compound	symmetry	system	theory	remark	result
amorphous phase of In-Ga-Zn-O with 2:3:1 cation stoichiometry	-	O atom (neighbours Ga at 1.93 Å (which has 5 O), In at 2.05 Å (5 O), In at 2.15 Å (5 O); 2.51 Å from the defect) at an O vacancy with one H 2.5 Å away (charge -1; as H on metal; the missing O was bonded to 2 In, 1 Ga and 1 Zn; the metals nearest to the vacant site are In at 1.6 Å, Ga at 1.7 Å, Zn at 2.3 Å, In at 2.6 Å and In at 3.5 Å)	HSE06 ΔSCF on r²SCAN geometries	not checked against measurements; a learned potential made the glass; metals trap two of the electrons, and in HSE06 such forms are almost never as stable as charge +1; without the cell's charged background, about 0.2 eV higher per unit of positive charge	ΔBE(O 1s) relative to the O mean in the defect-free film -0.88 eV
the first transition state in the aqueous cleavage of the Nb-N bond of NbO(OH)2-NHNbO(OH)2 (a cluster model of the oxidised surface of a nitride of Nb) by F⁻	-	3 further explicit waters, etchant at 1 mol/L, a path on which the metal first binds the new group; at this point: Nb-F forms	ωB97M-V/SMD//B3LYP-D4	-	Wiberg bond index of the forming Nb–F bond 0.08
cubic Y2O3	-	Zn_Y defect, 6-coordinate Y site, mean Y–O bond length 2.28 Å, spin-only moments 3 μB (charge +2) and 2 μB (charge +1), charge +2 in a higher-lying local minimum	DD-r²SCAN	the same atoms are lower as another defect; such values missed their lab check	vertical photoluminescence energy for electron capture at charge +2 4.66 eV
gaseous CrO2(OH)(OiPr)⁻	-	doublet, anion of: hydroxo(isopropoxo)dioxochromium	ωB97X-D3(BJ)	-	net atomic charge of chromium in the Hirshfeld scheme 0.64 e; Hirshfeld charge per terminal O on the central Cr atom -0.47 e; Hirshfeld partial charge of the OH fragment -0.33 e; sum of Hirshfeld atomic charges over the isopropoxido ligand -0.38 e; Hirshfeld spin population on the Cr atom 0.99; Hirshfeld spin population on each terminal O atom bonded to the central Cr -0.03
polar orthorhombic HfO2	Pca21	(C_O–F_O) defect complex, charge state 0, total spin 1/2, O sites with CN = 3 (avg. O–Hf 2.10 Å) and CN = 4 (avg. 2.18 Å), point group ≈ C1	r²SCAN on HSE06 geometries	this charge is never the stable one; the electron may be partly the host's own	sum of C atomic spin populations 0.67 electrons; sum of F atomic spin populations 0.00 electrons; sum of Hf atomic spin populations 0.12 electrons; sum of O atomic spin populations 0.21 electrons
pristine Si0.5Ge0.5(100) with buckled dimers in a p(2×2) arrangement	-	C atom (bonded to 2 H and 2 C; one of 2 alike) of intact adsorbed Ru(EtCp)2, adsorbed at an areal density of 0.82/nm²	PBEsol ΔSCF on r²SCAN+rVV10 geometries	its lab check passed, but had no case like this; one random arrangement of the alloy; partly dissociated, with a bond stretched by over 18%	C 1s binding energy (referenced to the vacuum level of the adsorbate-free surface, calibrated to one measured line) 289.99 eV
a-In2O3	-	O atom (bonded to 4 In at 2.10 to 2.49 Å) (the higher in coupling of 2 such), defect-free, melt-quenched sample 6	r²SCAN with semicore states	such values missed their lab check; a learned potential made the glass	¹⁷O quadrupolar coupling constant C_Q 3.39 MHz
F-adsorbed GaAs(110) (θ = 3.0 F/nm², initially adsorbate-free surface)	-	reaction HF(g) → F(surface) + 1/2 H2(g), cell area 1.35 nm²	HSE06//r²SCAN+rVV10	r2SCAN+rVV10 missed its lab check on metals; a rebuilt layer, which a real surface needn't reach	avg. reaction energy, zero to current coverage -0.58 eV